formula; theory; remark; per-path rate constant for adatom hopping on the terrace at 25 °C [s⁻¹]; per-path rate constant for adatom hopping on the terrace at 100 °C [s⁻¹]; per-path rate constant for adatom hopping on the terrace at 250 °C [s⁻¹]; per-path rate constant for adatom hopping on the terrace at 400 °C [s⁻¹]
one Bi adatom at the A step of Co(0001), the step with a square microfacet; transition-state theory on RPBE; "the same calculation in r2SCAN+rVV10 missed its lab check on barriers; only a scale, as the barrier is under 3 kT"; 8.9e+10; 1.4e+11; 2.2e+11; 2.9e+11
a single Rh adatom at an A step (with a square microfacet) of Re(0001); transition-state theory on RPBE with r²SCAN+rVV10's prefactor; the same calculation in r2SCAN+rVV10 missed its lab check on barriers; 8200; 440000; 4.1e+07; 5.1e+08
a single Pt adatom at a B step (with a triangular microfacet) of Ag(111); transition-state theory on RPBE with r²SCAN+rVV10's prefactor; "the same calculation in r2SCAN+rVV10 missed its lab check on barriers; the adatom is metastable, as it's lower once it enters or rearranges the surface; only a scale, as the barrier is under 3 kT"; 2.2e+11; 3.1e+11; 4.6e+11; 5.7e+11